Simulation summary

KB21H18 [C2] by r2SCAN -> average Bader volume of K 22.7 Å3, average Bader volume of B 6.6 Å3, average Bader volume of H 11.3 Å3
La2B3Br [No. 187] by r2SCAN -> average Bader volume of La 24.1 Å3, average Bader volume of B 11.1 Å3, average Bader volume of Br 32.9 Å3
LaNiSi [No. 14] by r2SCAN -> average Bader volume of La 22.8 Å3, average Bader volume of Ni 16.9 Å3, average Bader volume of Si 20.7 Å3
La5Pd5Au2 [C2/m] by r2SCAN -> average Bader volume of La 22.7 Å3, average Bader volume of Pd 26.1 Å3, average Bader volume of Au 26.1 Å3
Ca5Zn4Sn [No. 123] by r2SCAN -> average Bader volume of Ca 15.4 Å3, average Bader volume of Zn 33.2 Å3, average Bader volume of Sn 41.3 Å3
Y3RhPt8 [R3m] by r2SCAN -> average Bader volume of Y 14.3 Å3, average Bader volume of Rh 19.0 Å3, average Bader volume of Pt 19.4 Å3
Mg14CuSn [No. 187] by r2SCAN -> average Bader volume of Mg 12.3 Å3, average Bader volume of Cu 44.2 Å3, average Bader volume of Sn 52.8 Å3
TaRhCu [No. 44] by r2SCAN -> average Bader volume of Ta 13.6 Å3, average Bader volume of Rh 17.1 Å3, average Bader volume of Cu 12.4 Å3
Fe5Ti3O12 [P1] by r2SCAN+U -> average Bader volume of Fe 8.7 Å3, average Bader volume of Ti 7.0 Å3, average Bader volume of O 12.0 Å3
La4TiN5 [No. 79] by r2SCAN -> average Bader volume of La 19.9 Å3, average Bader volume of Ti 9.3 Å3, average Bader volume of N 15.8 Å3
Ho3Pt2Ga9 [No. 71] by r2SCAN -> average Bader volume of Ho 16.6 Å3, average Bader volume of Pt 23.1 Å3, average Bader volume of Ga 17.4 Å3
Sr2BiPdO6 [P21/c] by r2SCAN -> average Bader volume of Sr 16.2 Å3, average Bader volume of Bi 13.3 Å3, average Bader volume of Pd 11.4 Å3, average Bader volume of O 13.3 Å3
ZrFe4B4 [No. 137] by r2SCAN -> average Bader volume of Zr 12.0 Å3, average Bader volume of Fe 9.9 Å3, average Bader volume of B 8.1 Å3
Zr3GaP [Cmcm] by r2SCAN -> average Bader volume of Zr 17.2 Å3, average Bader volume of Ga 26.1 Å3, average Bader volume of P 23.2 Å3
Ca2Pt3AgSn4 [No. 115] by r2SCAN -> average Bader volume of Ca 15.2 Å3, average Bader volume of Pt 28.5 Å3, average Bader volume of Ag 21.9 Å3, average Bader volume of Sn 22.3 Å3
EuGe [No. 63] by r2SCAN -> average Bader volume of Eu 22.5 Å3, average Bader volume of Ge 29.8 Å3
Cs3YBi2S6 [C2/m] by r2SCAN+rVV10 -> average Bader volume of Cs 35.6 Å3, average Bader volume of Y 14.9 Å3, average Bader volume of Bi 22.4 Å3, average Bader volume of S 31.6 Å3
AgAu2F12 [P-1] by r2SCAN+rVV10 -> average Bader volume of Ag 14.5 Å3, average Bader volume of Au 11.3 Å3, average Bader volume of F 13.8 Å3
Tl3PbIn3I8 [No. 166] by r2SCAN+rVV10 -> average Bader volume of Tl 33.7 Å3, average Bader volume of Pb 27.4 Å3, average Bader volume of In 32.1 Å3, average Bader volume of I 50.6 Å3
Au6GaAl3 [No. 11] by r2SCAN -> average Bader volume of Au 23.4 Å3, average Bader volume of Ga 13.2 Å3, average Bader volume of Al 6.8 Å3
ScNiRuIn [F-43m] by r2SCAN -> average Bader volume of Sc 10.0 Å3, average Bader volume of Ni 15.5 Å3, average Bader volume of Ru 20.6 Å3, average Bader volume of In 16.9 Å3
LiGdSi2 [Pnma] by r2SCAN -> average Bader volume of Li 3.5 Å3, average Bader volume of Gd 18.9 Å3, average Bader volume of Si 26.5 Å3
Sr7La [No. 225] by r2SCAN -> average Bader volume of Sr 47.1 Å3, average Bader volume of La 107.5 Å3
K2Te4O9 [P21/c] by r2SCAN -> average Bader volume of K 20.3 Å3, average Bader volume of Te 18.8 Å3, average Bader volume of O 16.0 Å3
Cs2RbTlF4 [No. 10] by r2SCAN -> average Bader volume of Cs 34.5 Å3, average Bader volume of Rb 26.3 Å3, average Bader volume of Tl 30.8 Å3, average Bader volume of F 17.3 Å3
Eu2H2ICl [No. 99] by r2SCAN -> average Bader volume of Eu 20.3 Å3, average Bader volume of H 10.0 Å3, average Bader volume of I 43.1 Å3, average Bader volume of Cl 29.1 Å3
Ba2H2BrCl [No. 99] by r2SCAN -> average Bader volume of Ba 26.6 Å3, average Bader volume of H 12.3 Å3, average Bader volume of Br 36.4 Å3, average Bader volume of Cl 32.8 Å3
Mg2AgIn [No. 25] by r2SCAN -> average Bader volume of Mg 7.1 Å3, average Bader volume of Ag 31.6 Å3, average Bader volume of In 34.9 Å3
PtSO4 [No. 72] by r2SCAN+rVV10 -> average Bader volume of Pt 20.0 Å3, average Bader volume of S 3.5 Å3, average Bader volume of O 12.7 Å3
Fr2AmBr4 [No. 139] by r2SCAN+rVV10 -> average Bader volume of Fr 46.8 Å3, average Bader volume of Am 23.0 Å3, average Bader volume of Br 43.7 Å3
ZnBr2 [I41/acd] by r2SCAN+rVV10 -> average Bader volume of Zn 13.6 Å3, average Bader volume of Br 36.0 Å3
HfMnRu2 [No. 225] by r2SCAN -> average Bader volume of Hf 12.3 Å3, average Bader volume of Mn 11.2 Å3, average Bader volume of Ru 18.9 Å3